Computed values

cubic FeRh(110)/zinc-blende ZnTe(110) interface by r2SCAN+rVV10 with HSE06 band edges (remark: this method failed a lab check: a barrier's change between two metals on one substrate) -> Schottky barrier Φ_n 0.981 eV, Schottky barrier Φ_p 1.05 eV
fcc Cu(100) on top of cubic ZrOS(100) by r2SCAN+rVV10 -> shortest distance across the interface 2.03 Å, interface dipole 0.188 eV
TaC/BeTe(001) interface by r2SCAN with HSE06 band edges (remark: this method failed a lab check: a barrier's change between two contacts on one III–V crystal; this method failed a lab check: a barrier's change between two nitrides or other such compounds on Si or Ge) -> Schottky barrier Φ_n 1.61 eV, Schottky barrier Φ_p 0.801 eV
Fm-3m NbN(100) on Fm-3m KCl(100) by r2SCAN+rVV10 (remark: this method failed a lab check: work of separation) -> work of separation 0.499 J/m²
Fm-3m Ir(111) on P42/nmc ZrO2(101) by r2SCAN+rVV10 -> shortest distance across the interface 2.07 Å, interface dipole 0.563 eV
Ru3TiZrSc (P4mm) by r2SCAN meta-GGA -> ΔH_f -0.73 eV atom⁻¹
cubic TiN(100)/cubic Si(100) interface by r2SCAN+rVV10 with HSE06 band edges (remark: this method failed a lab check: a barrier's change between two metals on one substrate) -> Schottky barrier Φ_n 0.652 eV, Schottky barrier Φ_p 0.464 eV; vs expt.: TiN on Si: Schottky barrier for electrons = 0.49 eV, Schottky barrier for holes = 0.57 eV ((111) face, p-type, I-V)
cubic TaN(100) on top of sillenite Bi12GeO20(100) by r2SCAN+rVV10 -> shortest distance across the interface 1.78 Å, interface dipole -0.00322 eV
Nb/InAs(100) interface by r2SCAN meta-GGA -> interface energy -0.104 J/m²
BeTa6Ge2 (P-62m) by DFT (PBEsol) -> ΔH_f -0.28 eV atom⁻¹
Au/GaAs(100) interface by r2SCAN with HSE06 band edges (remark: this method failed a lab check: a barrier's change between two contacts on one III–V crystal; this method failed a lab check: a barrier's change between two nitrides or other such compounds on Si or Ge) -> Schottky barrier Φ_n 0.756 eV, Schottky barrier Φ_p 0.469 eV; vs expt.: Au on GaAs: Schottky barrier for electrons = 0.91 eV ((110) face, 300 K, n-type, CE surface, C-V), Schottky barrier for holes = 0.42 eV (300 K, vacuum cleaved, photoresponse)
R-3m RbNdS2(10-11) on Fd-3m Si(110) by r2SCAN+rVV10 -> work of separation 0.974 J/m², shortest distance across the interface 2.22 Å, interface dipole -2.55 eV
hexagonal ZnO(11-20) on top of cubic Si(100) by r2SCAN+rVV10 -> work of separation 1.87 J/m², shortest distance across the interface 1.71 Å, interface dipole -0.198 eV
Re(0001) on In2O3(110) (bixbyite structure) by r2SCAN+rVV10 -> interface spacing 1.58 Å
hexagonal LaBr3(10-10)/hexagonal AcBr3(10-10) stack by r2SCAN+rVV10 with HSE06 band edges -> valence band lineup (LaBr3 measured from AcBr3) 0.243 eV, conduction band lineup (LaBr3 measured from AcBr3) -0.282 eV
fcc Co(110) on top of rhombohedral CuAlO2(01-12) by r2SCAN+rVV10 -> shortest distance across the interface 2.04 Å, interface dipole 0.605 eV
trigonal MgBr2(0001)/trigonal Se(10-10) stack by r2SCAN+rVV10 with HSE06 band edges -> valence band lineup (MgBr2 measured from Se) -2.49 eV, conduction band lineup (MgBr2 measured from Se) 1.39 eV
F-43m GaP(110) on Pnma NdGaO3(001), fit 2 by r2SCAN+rVV10 with HSE06 band edges (remark: 4f levels left out) -> valence band lineup (GaP measured from NdGaO3) 3.14 eV, conduction band lineup (GaP measured from NdGaO3) -0.327 eV
1L-InSe/1L-CdPSe3 by r2SCAN+rVV10 with HSE06 band edges (remark: this method failed a lab check: barrier for holes) -> valence band lineup (CdPSe3 measured from InSe) 0.223 eV
Hf/CdSe(000-1) interface by r2SCAN with HSE06 band edges (remark: this method failed a lab check: a barrier's change between two contacts on one III–V crystal; this method failed a lab check: a barrier's change between two nitrides or other such compounds on Si or Ge) -> Schottky barrier Φ_n 0.330 eV, Schottky barrier Φ_p 1.08 eV
cubic TbHg(110) on top of cubic In2O3(110) by r2SCAN+rVV10 (remark: this method failed a lab check: work of separation) -> work of separation 3.24 J/m²
Pm-3m ScPt3(100) on R3m CsGeI3(11-20) by r2SCAN+rVV10 (remark: this method failed a lab check: work of separation) -> work of separation 1.32 J/m²
α-Al(100) on top of tetragonal LaOCl(001), fit 2 by r2SCAN+rVV10 (remark: this method failed a lab check: work of separation) -> work of separation 0.248 J/m²
P63/mmc NiSb(0001) on P-3m1 La2O3(0001) by r2SCAN+rVV10 (remark: this method failed a lab check: work of separation) -> work of separation 2.18 J/m²
cubic CdSe(110) on top of monoclinic As2Se3(010) by r2SCAN+rVV10 -> work of separation 0.330 J/m², shortest distance across the interface 3.16 Å, interface dipole 0.412 eV
hexagonal K3Sb(0001) on top of cubic Xe(100) by r2SCAN+rVV10 -> work of separation 0.0967 J/m², shortest distance across the interface 3.72 Å, interface dipole 0.140 eV
R-3m BaSiF6(10-10) on P21 HfZrO4(001) [ferroelectric hafnia (100)] by r2SCAN+rVV10 -> work of separation 0.679 J/m², shortest distance across the interface 2.31 Å, interface dipole -0.749 eV
In0.5Al0.3125Ga0.1875As/Al0.0625Ga0.9375As0.0625Sb0.9375 on InP(001) by HSE06 + SOC -> conduction band lineup (Al0.0625Ga0.9375As0.0625Sb0.9375 measured from In0.5Al0.3125Ga0.1875As) 0.574 eV, valence band lineup (In0.5Al0.3125Ga0.1875As measured from Al0.0625Ga0.9375As0.0625Sb0.9375) -0.975 eV, computed bandgap of In0.5Al0.3125Ga0.1875As 1.11 eV, computed bandgap of Al0.0625Ga0.9375As0.0625Sb0.9375 0.713 eV
MAX-phase Ti2AlN(0001)/cubic ZnS(110) interface by r2SCAN+rVV10 with HSE06 band edges (remark: this method failed a lab check: a barrier's change between two metals on one substrate) -> Schottky barrier Φ_n 0.663 eV, Schottky barrier Φ_p 2.74 eV
cubic Rb2O(111)/rhombohedral RbHoO2(0001) stack by r2SCAN+rVV10 with HSE06 band edges (remark: 4f levels left out) -> valence band lineup (Rb2O measured from RbHoO2) 0.229 eV, conduction band lineup (Rb2O measured from RbHoO2) -2.09 eV
InxGa1−xAs (x = 0.375)/InxAl1−xP (x = 0.4375), strained to In0.25Ga0.75As (001) by HSE06 + SOC -> conduction band lineup (In0.4375Al0.5625P measured from In0.375Ga0.625As) 0.463 eV, valence band lineup (In0.375Ga0.625As measured from In0.4375Al0.5625P) 0.741 eV, computed bandgap of In0.375Ga0.625As 0.770 eV, computed bandgap of In0.4375Al0.5625P 1.97 eV
Cd3GeO5 (P21) by r2SCAN meta-GGA -> mean atomic volume 13.8 Å³ per atom